Computed values

Q: What does r2SCAN give for orthorhombic Li2In2AlGe2As (Cmc2_1, orthorhombic)?
A: The calculated band gap is 0.61 eV.

Q: What does HSE06 give for orthorhombic C2ON2 (Pbcn, orthorhombic)?
A: The calculated band gap is 6.68 eV.

Task: estimate the r2SCAN result for CdSnIrO6 (P312).
Answer: calculated band gap 0.49 eV

Task: estimate the r2SCANh result for monoclinic YSb3Se6 (P2_1/c, monoclinic).
Answer: calculated band gap 2.10 eV